DFT results

At the GGA-PBEsol level, a neutral S vacancy in ordered ZnS$_{0.5}$Se$_{0.25}$Te$_{0.25}$ [Pmm2] (relative to the pure elements, supercell of 32 atoms) shows a formation energy of 3.6 eV.